DFT results

With r2SCAN molecular dynamics, we obtain for the recoil ejection of Cl from the surface of initially bare cubic TaN(100), then modified (N replaced by 3 Cl: 5.2 per nm²) (individual trajectory of chlorine recoiling perpendicularly outward from the very top of the slab, initial kinetic energy 5.059 eV, 4 Cl–Ta bonds to the surface, 0 K, 0.77 nm² cell) (remark: the fragment may still share charge with the slab where its flight was stopped) a net upward shift of the chlorine atom 10 fs into the trajectory of 0.51 Å, a net upward shift of the chlorine atom 21.41 fs into the trajectory of 1.05 Å, a net upward shift of the chlorine atom 34.43 fs into the trajectory of 1.58 Å, a net upward shift of the chlorine atom 46.85 fs into the trajectory of 2.03 Å, a net upward shift of the chlorine atom 63.48 fs into the trajectory of 2.55 Å and a net upward shift of the chlorine atom 80.32 fs into the trajectory of 3.02 Å.
With RPBE on r2SCAN geometries, we obtain for Bi migration by the vacancy mechanism in ZrN (Fm-3m) (on N's site, paired with a vacancy of N) (remark: not checked against measurements) an impurity–vacancy binding energy (positive if attractive) of 0.18 eV.
With r2SCAN meta-GGA, we obtain for Mn_i in ZnSe a Bader charge of the Mn atom in charge state +2 of 1.08 e and a Bader charge of the Mn atom in charge state +1 of 0.82 e.
Calculations on an O vacancy in amorphous In-Ga-Zn oxide (In:Ga:Zn = 3:2:1) (mean over sites) with DD-PBE0 + transition-state theory with r2SCAN prefactors (remark: a learned potential made the glass; not checked against measurements; only 15 of 32 sites gave a value; in r2SCAN it would probably ionise first at most sites; a larger cell would probably lower r2SCAN's barrier at most sites) yield a log₁₀ Γv (Γv in s⁻¹), minimum-barrier vacancy hop, charge 0, T = 100 °C of -6.6, a log₁₀ Γv (Γv in s⁻¹), minimum-barrier vacancy hop, charge 0, T = 250 °C of -0.8 and a log₁₀ Γv (Γv in s⁻¹), minimum-barrier vacancy hop, charge 0, T = 400 °C of 2.4.
Calculations on cleavage on the (210) plane of Ir (Fm-3m, cubic) (cleaved between atomic layers spaced 0.86 Å apart) with r2SCAN meta-GGA yield a normal traction Tn at rigid opening δ = 1.05 Å of 33.4 GPa, a normal traction Tn at rigid opening δ = 1.4 Å of 27.4 GPa, a normal traction Tn at rigid opening δ = 1.9 Å of 17.7 GPa, a normal traction Tn at rigid opening δ = 2.6 Å of 7.57 GPa and a normal traction Tn at rigid opening δ = 3.6 Å of 1.86 GPa.
Calculations on a Zn atom (bonded to 4 O; to 5 O without the defect; 3.29 Å from the defect) at an O vacancy holding two H (charge 0; as two H on metals; the missing O was bonded to 1 In and 3 Zn; nearest metals Zn at 1.9 Å, Zn at 2.0 Å, In at 2.1 Å, Zn at 2.7 Å and Zn at 2.9 Å) in amorphous In-Zn oxide (In:Zn = 1:2) with LAK on r2SCAN geometries (remark: such values missed their lab check; a learned potential made the glass) yield a ⁶⁷Zn quadrupole coupling C_Q (eQV_zz/h) of 20.2 MHz.
Calculations on S on O's site in HfZrO4 (Pc) (polar orthorhombic phase, Hf and Zr in alternate (001) planes, charge -1, spin 1/2, on the O site with 1 Hf and 2 Zr at a mean 2.11 Å, about C1 symmetry, nucleus: Zr with 7 O at 2.09 to 2.22 Å, 3.19 Å from the atom with the most spin) with DD-PBE0 on HSE06 geometries yield a spin density integrated over the atom's Voronoi cell of 0.175 electrons.
Calculations on interstitial H near the interface of amorphous SiO2 on β-Ga2O3(010) (5.3 Å into the β-Ga2O3 from interface 2, bonded to 1 O at charge +1, bonded to 1 O at charge -1, Fermi level at the VBM of β-Ga2O3, against H2 molecules) with HSE06 hybrid DFT (remark: one site in one model; the H stays a proton, with its electrons on the stack's own atoms; not checked against measurements) yield a defect formation energy in charge state -1 of 5.36 eV.
With DFT (PBEsol), we obtain for a single Ni adatom on Rh(111) under 1.5% of biaxial compression (remark: functionals disagree on its spin) a shortest distance to an Rh atom at the most stable adsorption site of 2.38 Å, an adatom z coordinate at its ground-state site, with the clean surface's topmost atom at z = 0 of 1.84 Å, a net Bader charge at the lowest-energy adsorption site of 0.18 e, a Hirshfeld spin moment (absolute value) of the adsorbed atom at its global-minimum adsorption site of 0.07 Bohr magnetons and an energy cost of moving from the fcc to the hcp hollow of 0.026 eV.
Calculations on nucleophilic cleavage of the Si–Cl bond in Si(SiH3)3–Cl (a cluster model for Si following a halogen etch) by the F⁻ anion in aqueous media (1 extra explicit H2O, 1 M etchant, associative mechanism) with PBE0-D3(BJ)/SMD//B3LYP-D4 (remark: this method missed its lab check; no saddle was found, so a constrained structure stands in for it; with so few waters the separated reactants lie too high, so the etchant seems too reactive) yield a Gibbs free energy of the first transition state (Si-F bond formation) relative to the separated reactants at 25 °C of 28.1 kJ mol⁻¹ and a Gibbs free energy of TS2 (Si–Cl bond cleavage) relative to the separated reactants at 25 °C of -53.2 kJ mol⁻¹.
Calculations on the Si_Hf–Si_Hf pair in monoclinic HfO2 (P2_1/c, monoclinic) (charge -1, spin 1/2, about C1 symmetry, nucleus: Hf with 7 O at 2.04 to 2.23 Å, 3.46 Å from the atom with the most spin) with DD-PBE0 on HSE06 geometries (remark: this charge is never the stable one; the isotropic part lacks core polarization) yield an isotropic component of the ¹⁷⁷Hf hyperfine tensor of 11.7 MHz and a ¹⁷⁷Hf dipolar HFC A_dip (A∥ = A_iso + 2A_dip) of 0.86 MHz.
Calculations on a short-circuited Co(0001)/wurtzite Al0.86Sc0.14N(0001)/Co(0001) capacitor (8 cation planes thick, ordered alloy with zigzag chains of the rarer cation, hcp Co strained to fit the film, abrupt single-domain model, at the interface that the polarization points toward) with r2SCAN+rVV10 (remark: not checked against measurements; an electrode reconstructed) yield an areal density of contacts between scandium in the film and cobalt in the electrode of 11.5 per nm², a minimum distance between Sc in the film and Co in the electrode of 2.56 Å, an average Sc(film)–Co(electrode) contact distance of 3.24 Å, an areal density of contacts between aluminum in the film and cobalt in the electrode of 26.3 per nm², a minimum distance between Al in the film and Co in the electrode of 2.59 Å and an average Al(film)–Co(electrode) contact distance of 2.77 Å.
With rev-vdW-DF2, we obtain for the dissociation of SiH3Cl* into SiH3* and Cl* on the Si-terminated Mo3Si(110) surface precovered with 8.9 Si atoms/nm² (supercell area of 1.35 nm²) (remark: this method missed its lab check on clean surfaces' barriers) an Ea from the adsorbed reactant of 0.48 eV, a reverse activation barrier from the separately adsorbed products of 1.31 eV and a transition-state level on the energy profile, with the gas-phase reactant as zero of 0.08 eV.
With BEEF-vdW on rev-vdW-DF2 geometries, we obtain for an ordered monolayer of the carboxylic acid C5H10O2 (R-COOH → RCOO* + ½ H2, R = butyl) on bare CoSi2(111), ending in a Si-Co-Si trilayer (5.47 molecules per nm², 2 per cell) (remark: not checked against measurements; includes a rearrangement of the surface) a monolayer formation energy per molecule from the uncoated substrate and the vapor (negative values favorable) of -0.52 eV.
Calculations on Fe migration by the vacancy mechanism in Ag (Fm-3m) (on Ag's site, paired with a vacancy of Ag) with r2SCAN meta-GGA yield a Bader charge of Fe in the lowest-energy configuration of 0.52 e, a m_Fe, lowest-energy state of 3.14 Bohr magnetons, a relaxation volume in the lowest-energy state of -9.0 Å³ and a d_min(Fe-Ag) in the lowest-energy configuration of 2.84 Å.
With LAK on r2SCAN geometries, we obtain for a Zn atom (bonded to 4 O; to 5 O without the defect; 2.04 Å from the defect) at an O vacancy (charge 0; the missing O was bonded to 1 In and 3 Zn; nearest metals In at 1.4 Å, Zn at 1.9 Å, Zn at 2.0 Å, Zn at 2.2 Å and Zn at 3.2 Å) in amorphous In-Ga-Zn oxide (In:Ga:Zn = 2:1:3) (remark: such values missed their lab check; a learned potential made the glass) a ⁶⁷Zn quadrupole coupling C_Q (eQV_zz/h) of 22.4 MHz.
Calculations on the reaction Si2H6* → 2 SiH3* on Si-terminated IrSi(011) (axes b < a < c) precovered with 2.5 CH2CHCH2 per nm² (supercell area of 1.57 nm²) with harmonic transition-state theory on r2SCAN+rVV10//rev-vdW-DF2 (remark: the same calculation in rev-vdW-DF2 missed its lab check on clean surfaces' barriers; the path may rise further; only an estimate, as no saddle converged) yield a log10 kb (s⁻¹ per site, unit coverages) at 300 °C of -17.6.
Calculations on H at the coherent interface of Cu(111) with two sheets of h-BN (most stable site, one solute atom per 0.66 nm², matched at 1:1 surface cells, rotated by 0°, BN strained by 0.7% and 0.7%) with r2SCAN+rVV10 (remark: an idealized interface, with no sites tried inside the BN) yield a solute-to-nearest-Cu distance for the H solute of 1.69 Å, a Bader charge of the hydrogen solute of -0.31 e, an atomic magnetic moment of the H solute, Hirshfeld partitioning of 0.00 Bohr magnetons and a H solute Voronoi volume of 9.6 Å³.
Calculations on the etch step (*Ge)Ge(OH)3 + H2O(g) + NH3(g) → *GeH + Ge(OH)4(g) + NH3(g) (H2O breaking the last Ge-Ge back bond, with NH3 as the proton's relay; once the site has reacted with 2 H2O) on Ge(111) surface with each topmost Ge atom bonded to one H atom (cell area 1.25 nm²) with HSE06-D3(BJ)//r2SCAN+rVV10 with a ωB97M-V cluster correction (remark: r2SCAN+rVV10 missed its lab check on barriers; may include the relief of strain in an etched pit) yield a reverse barrier from the adsorbed products of 0.98 eV.
With r2SCAN-D4//ωB97X-D3(BJ), we obtain for the reactant complex of the gas-phase abstraction Pt(CH3)3Cp + O → Pt(CH2)(CH3)2Cp + OH (triplet) (remark: not checked against measurements) an enthalpy change from the free reactants at 298 K of -40.4 kJ mol⁻¹.
Calculations on the band of the antisymmetric Ru-N stretch of NH2 bonded to two Ru (2 modes per cell) at the reacting site after the step N2H4 → NH2* + NH2* (N2H4 dissociates at its N-N bond) on bare Ru(0001) (1.0 nm² cell) with r2SCAN+rVV10 (remark: the product may have lower forms) yield a bond length averaged over the stretching bonds of 2.114 Å and a Cartesian harmonic force constant k coupling the two atoms along their bond of 6.9 eV/Å².
With r2SCAN meta-GGA, we obtain for Mg substitutionals on Ti sites at the (131) TB in C54 TiSi2 (solute density 1.37 per nm², axis labels chosen so that a < b < c) a nearest-neighbour Mg–Si spacing (minimum) of 2.54 Å, a nearest-neighbour Mg–Ti spacing (minimum) of 3.10 Å, a Bader charge qB of the Mg impurity of 1.62 e and a grain boundary expansion relative to the clean boundary, measured along the boundary normal of 0.06 Å.
Calculations on Na_Mo in MoC (P-6m2, hexagonal) (chemical-potential range limited by precipitation of the pure elements or by vacancies forming spontaneously, without other compounds as competing phases) with r2SCAN meta-GGA (remark: not checked against measurements) yield a solution energy of Na under Mo-rich conditions, relative to bulk Na of 5.75 eV and a solution energy of Na under C-rich conditions, relative to bulk Na of 5.32 eV.
Calculations on an O atom (bonded to 4 In; 2.61 Å from the defect) at an O vacancy holding two H (charge 0; as two H on metals; the missing O was bonded to 3 In and 1 Zn; nearest metals In at 2.2 Å, Zn at 2.2 Å, In at 2.3 Å, In at 2.5 Å and Ga at 3.2 Å) in a-InGaZnO (In:Ga:Zn = 4:1:1) with HSE06 on r2SCAN geometries (remark: such values missed their lab check; a learned potential made the glass) yield a ¹⁷O quadrupole coupling constant (C_Q) of 1.97 MHz.
Calculations on an O atom (neighbours Zn at 1.91 Å (which has 4 O), In at 2.09 Å (5 O), In at 2.16 Å (6 O), Ga at 2.31 Å (4 O); 2.34 Å from the defect) at an O vacancy (charge 0; the missing O was bonded to 1 In, 1 Ga and 2 Zn; nearest metals In at 1.5 Å, Ga at 1.8 Å, Zn at 1.8 Å, Zn at 2.8 Å and Ga at 3.7 Å) in a-InGaZnO (In:Ga:Zn = 2:1:1) with LAK with a full core hole on r2SCAN geometries (remark: such values missed their lab check; a learned potential made the glass) yield an O K-edge NEXAFS onset shift referenced to the same atom without the defect of -0.50 eV and an O K-edge XANES centroid shift (same atom, with defect minus without) of -0.37 eV.
Calculations on Al on Si's site next to interstitial H in HfSiO4 (I41/amd) (charge +1, spin 1/2, about C1 symmetry) with r2SCAN on HSE06 geometries yield a net unpaired spin on all aluminum atoms combined of -0.01 electrons, a net unpaired spin on all hydrogen atoms combined of 0.00 electrons, a net unpaired spin on all hafnium atoms combined of -0.03 electrons, a net unpaired spin on all oxygen atoms combined of 1.04 electrons and a net unpaired spin on all silicon atoms combined of -0.01 electrons.
With HSE06 hybrid DFT, we obtain for interstitial C near the interface of amorphous SiO2 on amorphous InGaZnO4 (1.4 Å into the amorphous InGaZnO4 from interface 2, bonded to 1 Ga + 2 O at charge +2, bonded to 2 O + 1 Zn at charge 0) (remark: one site in one model; one charge is only metastable; the glass itself may hold the carrier; includes a wider rearrangement of the stack; not converged with the cell's size; this method missed its lab check; includes rebonding) a vertical CTL (+1 → +2) referenced to the VBM of a-InGaZnO4 of 0.62 eV, an energy gained by relaxing the defect in charge state +2 from the geometry of charge state +1 of 2.49 eV and a mass-weighted displacement ΔQ between charge states +2 and +1 of 11.9 amu^½ Å.
With harmonic transition-state theory on r2SCAN+rVV10//rev-vdW-DF2, we obtain for the reaction HN(CH3)2* → N(CH3)2* + H* on Al-terminated γ-TiAl(110) precovered with 8.8 C per nm² (supercell area of 1.37 nm²) (remark: the same calculation in rev-vdW-DF2 missed its lab check on clean surfaces' barriers; the layer has a lower arrangement that the search missed; the surface itself rearranges; counts from the reactant's rearranged layer; may include a further rebuilding of the surface; the layer is metastable; any barrier to entering the layer is left out; the slab's lower magnetic state isn't used) a common logarithm of the reaction probability per surface collision from the gas phase at 300 °C, layer blocking not included of 0.0.
With r2SCAN+rVV10, we obtain for the ligand transfer F* + SiCl4 → Cl* + SiFCl3, which hands Cl to the added Ga atom (originally bonded to 6 F) on GaF3(01-12) slab with one more GaF3 unit (2.01 nm² supercell) (remark: not checked against measurements; includes a rearrangement after desorption; the product has a lower form) a desorption energy (E_des) of the gas-phase product of -0.25 eV.
Calculations on one impact of a neutral 25 eV F atom on bare Si(100), with buckled dimers (p(2×2)) (incident along the normal, aimed at a point 0.1 Å from the highest Si atom, on a line that passes 0.10 Å from Si at the top and 1.82 Å from Si 1.4 Å below the top, slab at 0 K, depths below the host's highest atom, negative above it) with r2SCAN molecular dynamics (remark: the pseudopotentials make the closest collision's repulsion too low; one trajectory, not a mean) yield a projectile's kinetic energy 0.6 fs into the simulation of 25.95 eV, a projectile's kinetic energy 4.4 fs into the simulation of 26.68 eV, a projectile's kinetic energy 8.2 fs into the simulation of 28.58 eV, a projectile's kinetic energy 11.8 fs into the simulation of 29.01 eV, a projectile's kinetic energy 15.6 fs into the simulation of 2.53 eV and a projectile's kinetic energy 21.2 fs into the simulation of 1.61 eV.
Calculations on an O atom (neighbours Ga at 1.81 Å (which has 4 O), Zn at 1.98 Å (4 O), Zn at 2.01 Å (4 O); 3.98 Å from the defect) at interstitial H (charge -1; as H on metal; nearest metals Zn at 1.6 Å, Zn at 2.0 Å, Zn at 3.2 Å, Ga at 3.2 Å and Zn at 3.5 Å) in amorphous Ga-Zn oxide (Ga:Zn = 1:1) with r2SCAN meta-GGA (remark: not checked against measurements; a learned potential made the glass; usually not the lowest form at this charge; without the cell's charged background, about 0.2 eV higher per unit of positive charge; with the core hole its sign may differ) yield an initial-state O 1s binding energy relative to the average for oxygen in the defect-free film of -0.47 eV and an initial-state ΔBE(O 1s) vs. the same atom without the defect of -0.37 eV.
Calculations on Si3≡C• adatom over a second-layer C near the polar-face SiO2/4H-SiC interface (0.5 Å into the amorphous SiO2 from interface 1, the Si face, (0001), of 4H-SiC against SiO2, total charge +1, reaction: among the atoms of C-H + H in a bond of the channel, a step that breaks C-H, Si-C and Si-H and forms C-Si and C-H) with HSE06 hybrid DFT (remark: one path at one site in one model; a more direct path may be much lower; this method missed its lab check) yield a relative energy of the transition state, referenced to the neutral dangling bond, gas-phase H2 and a 4H-SiC VBM hole of -1.03 eV.